Cu2MgSiSe2Te2 (space group C2, #5); PBEsol; orientationally averaged effective hole mass (harmonic average): 0.275 mₑ; Voigt–Reuss–Hill shear modulus: 22.21 GPa; Hill Young's modulus E_H: 59.35 GPa; polycrystalline Poisson's ratio ν (Hill average): 0.336; aggregate compressional wave velocity V_P: 4.210 km s⁻¹
ordered Mg0.8Cd0.2S (space group I-4m2, #119); PBEsol; orientationally averaged effective hole mass (harmonic average): 0.746 mₑ; Voigt–Reuss–Hill shear modulus: 17.94 GPa; Hill Young's modulus E_H: 48.86 GPa; elastic stiffness c11: 89.80 GPa; elastic stiffness c12: 35.73 GPa
Ag2CdSiTe4 (space group I-42m, #121); r2SCAN; orientationally averaged effective hole mass (harmonic average): 0.206 mₑ
Ag2CdGeS2TeSe (space group P1, #1); r2SCAN (remark: doubtful); orientationally averaged effective hole mass (harmonic average): 0.746 mₑ
magnesium mercury zinc sulfide MgHg2Zn2S5 (space group R3m, #160); mBJ; orientationally averaged effective hole mass (harmonic average): 0.623 mₑ
francium silver gold sulfide Fr4Ag3AuS4 (space group C2/m, #12); PBEsol; orientationally averaged effective hole mass (harmonic average): 0.994 mₑ; Voigt–Reuss–Hill shear modulus: 5.30 GPa; Hill Young's modulus E_H: 13.32 GPa; maximum zone-centre vibrational frequency of the computational cell: 336.1 cm-1; energy relative to the composition-weighted average of FrAgS and FrAuS in their Cmcm forms: -1.152 meV per atom; polycrystalline Poisson's ratio ν (Hill average): 0.257
rubidium potassium phosphide RbK2P (space group Fm-3m, #225); r2SCAN (remark: doubtful); orientationally averaged effective hole mass (harmonic average): 1.163 mₑ
zinc lead sulfide ZnPb2S3 (space group Immm, #71); HSE06 (remark: doubtful); orientationally averaged effective hole mass (harmonic average): 0.276 mₑ
InAl4Sb5 (space group I-4m2); PBEsol; orientationally averaged effective hole mass (harmonic average): 0.150 mₑ; Voigt–Reuss–Hill shear modulus: 27.10 GPa; Hill Young's modulus E_H: 69.16 GPa; elastic stiffness c11: 93.00 GPa; elastic stiffness c12: 22.91 GPa
BeMgSi2As4 (space group I-42m, #121); PBEsol; orientationally averaged effective hole mass (harmonic average): 0.194 mₑ; Voigt–Reuss–Hill shear modulus: 38.94 GPa; Hill Young's modulus E_H: 98.99 GPa; elastic stiffness c11: 108.3 GPa; elastic stiffness c12: 54.89 GPa
Sc2BiSbO8 (space group Immm, #71); PBEsol; orientationally averaged effective hole mass (harmonic average): 1.589 mₑ; Voigt–Reuss–Hill shear modulus: 81.05 GPa; Hill Young's modulus E_H: 210.0 GPa; polycrystalline Poisson's ratio ν (Hill average): 0.295; aggregate compressional wave velocity V_P: 6.737 km s⁻¹
Au2HgGeTeSSe2 (space group P1, #1); SG4; orientationally averaged effective hole mass (harmonic average): 0.281 mₑ